O-site N dopant in a-InGaZnO4, on the oxygen site formerly bound to gallium at 1.90 Å, zinc at 2.13 Å and indium at 2.18 and 2.25 Å by HISS (remark: a learned potential made the glass; not checked against measurements, and a related check on crystals missed; one site in one model) -> Ec − ε(+1/-1) 1.45 eV, ε(+1/-1) − Ev 2.04 eV